Calculated properties

| compound | space group | theory | remark | formation energy [eV atom⁻¹] |
|---|---|---|---|---|
| B2Al4P3As3 | P3m1 | r²SCAN | - | -0.25 |
| PbSiTeO6 | P312, no. 149 | SevenNet-0 (machine-learned potential) | - | -1.66 |
| Y3NiAl3Ge2 | P-62m | r²SCAN | - | -0.82 |
| SnIn2Te3S2 | P1, no. 1 | r²SCAN | - | -0.36 |
| ZrMoTe4 | Pmmn | BEEF-vdW | - | -0.43 |
| Cd6Te5Se | P31m, no. 157 | PBEsol | - | -0.41 |
| InBiSr2S5 | Cmc2_1, no. 36 | PBEsol | - | -1.28 |
| V2NbHfN4 | P3m1, no. 156 | r²SCAN | - | -1.30 |
| Zn2Pd3Ti | P4/mmm, no. 123 | PBEsol | - | -0.59 |
| Pd3Zr2Si | R-3m, no. 166 | r²SCAN | - | -0.66 |
| Al3CuNiPt | P4mm, no. 99 | optB88-vdW | - | -0.62 |
| GaAgCoSe2S | P1, no. 1 | HSE06 | not the ground state | -0.66 |